Task: estimate the HSE06 on r2SCAN geometries result for an O atom (bonded to 2 In, 1 Ga and 1 Zn; 3.65 Å from the defect) at an O vacancy holding one H (charge -1; as H on metal; the missing O was bonded to 1 In and 2 Ga; nearest metals Ga at 1.5 Å, Zn at 1.6 Å, Zn at 2.3 Å, Ga at 2.5 Å and Ga at 3.0 Å) in InGaZnO₄ (amorphous) (remark: such values missed their lab check; a learned potential made the glass; metals trap two of the electrons, and in HSE06 such forms are almost never as stable as charge +1).
Answer: ¹⁷O C_Q -1.26 MHz